{"formula": "Cs₂ZrI₆", "sg": "Fm3̄m", "case": "(001) biaxial strain, ε_∥ = +1.6%, ε_⊥ = 0", "xc": "GGA-PBEsol", "average nearest-neighbor distance ⟨d_NN⟩ [angstrom]": 3.130, "shortest bond length from I to its first coordination sphere [angstrom]": 2.846, "longest center-to-vertex distance in the I coordination polyhedron [angstrom]": 2.854}
{"formula": "rock-salt CsCl", "case": "uniaxial ε_[110] = +2%, ε_⊥ = 0", "xc": "GGA-PBEsol", "average nearest-neighbor distance ⟨d_NN⟩ [angstrom]": 3.444, "shortest bond length from Cs to its first coordination sphere [angstrom]": 3.444, "longest center-to-vertex distance in the Cs coordination polyhedron [angstrom]": 3.479}